formula  symmetry  system  expt.  theory  WF [eV]
MgAg₃Sn  P2₁/m  (001) slab  -  DFT-r2SCAN  4.2
hcp hafnium  -  (202̄3) slab  Hf (P63/mmc): work function 3.53 eV (thermal work function, thermionic)  DFT-r2SCAN  3.7
Zr₂Sb  I4/mmm  (112) slab  -  DFT-r2SCAN  3.8
Ta4Nb4Ru  I4/mmm  (631) surface  -  r²SCAN+rVV10  3.9
PaPt₃  P6₃/mmc  (0001) slab  -  DFT-r2SCAN  4.4
ZrTi₄C₅  C2/m  (101) slab  -  DFT-r2SCAN  4.5
χ-Fe₅C₂  -  (311) slab  -  DFT-r2SCAN  4.4
TaMnPd₆  P4/mmm  (111) slab  -  DFT-r2SCAN  4.5
ScCu₃Al₂  P6₃/mmc  (213̄0) slab  -  DFT-r2SCAN  4.4